DFT results

Formula	Symmetry	System	Functional	Relative energy E_rel (reference: R3m structure) [meV per atom]
6H-SiC	P63mc	started as P63mc (form 1)	GFN1-xTB (tight binding)	-4.70